First-principles data

With ωB97M-V/SMD//B3LYP-D4, we obtain for the first intermediate of oxidative wet etching of SiGe by H2O2, modelled as aqueous oxidation of the Ge-Si bond of the cluster Ge(SiH3)(OH)2-SiH3 (6 further explicit waters, etchant at 1 mol/L, multistep oxidation; at this point: with the bond whole) a Ge-Si Wiberg bond order (bond to the leaving group) of 0.89, an intrinsic atomic orbital charge on the central Ge of 0.77 e and an intrinsic atomic orbital charge on the leaving Si of 0.58 e.
With ωB97M-V/SMD//B3LYP-D4, we obtain for the first activated complex formed when an aqueous OH⁻ ion breaks the germanium–silicon bond of the SiGe model compound Ge(OH)F2-SiH3 (3 further explicit waters, etchant at 1 mol/L, associative path; at this point: Ge-O forms and H transfer) a Ge-Si Wiberg bond order (bond to the leaving group) of 0.91, an intrinsic atomic orbital charge on the central Ge of 1.39 e, an intrinsic atomic orbital charge on the leaving Si of 0.44 e and a Ge-O Wiberg bond order (forming bond) of 0.21.
Calculations on the second transition structure for ClO⁻ oxidation of the Ge-Si bond in water, Ge(SiH3)3-SiH3 cluster representing SiGe (3 further explicit waters, etchant at 1 mol/L, multistep oxidation; at this point: Ge-O forms, Ge-Si breaks and O-Cl breaks) with ωB97M-V/SMD//B3LYP-D4 yield a Ge-Si Wiberg bond order (bond to the leaving group) of 0.76, an intrinsic atomic orbital charge on the central Ge of -0.31 e, an intrinsic atomic orbital charge on the leaving Si of 0.65 e and a Ge-O Wiberg bond order (forming bond) of 0.09.